First-principles data

gaseous ZrCl3(OPh), name: trichloro(phenoxo)zirconium; binary-encounter-Bethe (BEB) theory on G0W0 levels//ωB97X-D3(BJ) (remark: not checked against measurements); maximum total EI cross section: 29.1 Å²; electron energy at which the ionization cross section peaks: 73 eV
gaseous [LiF]2, name: lithium fluoride dimer; binary-encounter-Bethe (BEB) theory on Hartree-Fock orbitals with an ωB97M-V threshold (remark: this method missed its lab check; its ionization threshold is unsure); maximum total EI cross section: 4.93 Å²
gaseous AlMe(SH), name: methyl(sulfanyl)aluminium; binary-encounter-Bethe (BEB) theory on Hartree-Fock orbitals with an ωB97M-V threshold (remark: this method missed its lab check); maximum total EI cross section: 10.6 Å²
gaseous Rh(Me-amd)(cod), name: (1,5-cyclooctadiene)(N,N'-dimethylacetamidinato)rhodium; binary-encounter-Bethe (BEB) theory on G0W0 levels//ωB97X-D3(BJ) (remark: not checked against measurements); maximum total EI cross section: 47.0 Å²; electron energy at which the ionization cross section peaks: 72 eV
gaseous InMe(dmp), name: (3-dimethylaminopropyl)(methyl)indium; binary-encounter-Bethe (BEB) theory on G0W0 levels//ωB97X-D3(BJ) (remark: this method missed its lab check); maximum total EI cross section: 25.7 Å²
gaseous InCpMe, name: (cyclopentadienyl)(methyl)indium; binary-encounter-Bethe (BEB) theory on Hartree-Fock orbitals with an ωB97M-V threshold (remark: this method missed its lab check); maximum total EI cross section: 18.6 Å²
gaseous InMe2(NSi2H6), name: (disilylamido)dimethylindium; binary-encounter-Bethe (BEB) theory on G0W0 levels//ωB97X-D3(BJ) (remark: this method missed its lab check); maximum total EI cross section: 22.0 Å²
gaseous B(OEt)3, name: triethoxyborane (TEB); binary-encounter-Bethe (BEB) theory on Hartree-Fock orbitals with an ωB97M-V threshold (remark: this method missed its lab check); maximum total EI cross section: 21.7 Å²
gaseous P(NCO)3, name: tris(isocyanato)phosphine; binary-encounter-Bethe (BEB) theory on G0W0 levels//ωB97X-D3(BJ) (remark: this method missed its lab check); maximum total EI cross section: 16.3 Å²
gaseous Si(OMe), name: methoxosilicon; binary-encounter-Bethe (BEB) theory on Hartree-Fock orbitals with an ωB97M-V threshold (remark: this method missed its lab check); maximum total EI cross section: 8.01 Å²
gaseous Mo(O)Me, name: methyloxomolybdenum; binary-encounter-Bethe (BEB) theory on G0W0 levels//ωB97X-D3(BJ) (remark: not checked against measurements); maximum total EI cross section: 10.6 Å²; electron energy at which the ionization cross section peaks: 74 eV
gaseous SnCl3(NiPr2), name: trichloro(diisopropylamido)tin; binary-encounter-Bethe (BEB) theory on G0W0 levels//ωB97X-D3(BJ) (remark: this method missed its lab check); maximum total EI cross section: 33.0 Å²
gaseous WCp(CO)2, name: dicarbonyl(cyclopentadienyl)tungsten; binary-encounter-Bethe (BEB) theory on G0W0 levels//ωB97X-D3(BJ) (remark: not checked against measurements; a ground state's spin is unsure); maximum total EI cross section: 24.1 Å²; electron energy at which the ionization cross section peaks: 74 eV
gaseous SnCl3(NC4H8), name: trichloro(pyrrolidino)tin; binary-encounter-Bethe (BEB) theory on G0W0 levels//ωB97X-D3(BJ) (remark: this method missed its lab check); maximum total EI cross section: 26.4 Å²
gaseous Al(vinyl)Cl2, name: dichloro(vinyl)aluminium; binary-encounter-Bethe (BEB) theory on Hartree-Fock orbitals with an ωB97M-V threshold (remark: this method missed its lab check); maximum total EI cross section: 13.2 Å²
gaseous InH2Br, name: bromodihydridoindium; binary-encounter-Bethe (BEB) theory on Hartree-Fock orbitals with an ωB97M-V threshold (remark: this method missed its lab check); maximum total EI cross section: 8.92 Å²
gaseous TeMe(NEt2), name: (diethylamido)(methyl)tellurium; binary-encounter-Bethe (BEB) theory on G0W0 levels//ωB97X-D3(BJ) (remark: this method missed its lab check); maximum total EI cross section: 23.6 Å²
gaseous SnF3, name: tin trifluoride; binary-encounter-Bethe (BEB) theory on G0W0 levels//ωB97X-D3(BJ) (remark: this method missed its lab check); maximum total EI cross section: 6.80 Å²
gaseous SeH(NHMe), name: hydrido(methylamido)selenium; binary-encounter-Bethe (BEB) theory on Hartree-Fock orbitals with an ωB97M-V threshold (remark: this method missed its lab check); maximum total EI cross section: 9.58 Å²
gaseous Ru(CO)4, name: tetracarbonylruthenium; binary-encounter-Bethe (BEB) theory on G0W0 levels//ωB97X-D3(BJ) (remark: not checked against measurements); maximum total EI cross section: 18.2 Å²; electron energy at which the ionization cross section peaks: 87 eV
gaseous SeOF2, name: difluorooxoselenium; binary-encounter-Bethe (BEB) theory on G0W0 levels//ωB97X-D3(BJ) (remark: this method missed its lab check); maximum total EI cross section: 6.97 Å²
gaseous MgBr(OH), name: bromo(hydroxo)magnesium; binary-encounter-Bethe (BEB) theory on Hartree-Fock orbitals with an ωB97M-V threshold (remark: this method missed its lab check); maximum total EI cross section: 8.49 Å²